First-principles data

[r2SCAN meta-GGA] Co at the Σ9 (221)[1-10] symmetric tilt grain boundary in fcc Ir, substituting for Ir, 2.25 solute atoms per nm²: nearest-neighbour Co–Ir spacing (minimum) = 2.65 Å, net atomic charge of the Co solute from Bader analysis = 0.67 e, change in grain boundary normal expansion with respect to the clean boundary = -0.03 Å, magnetic moment of the Co solute = 2.12 μ_B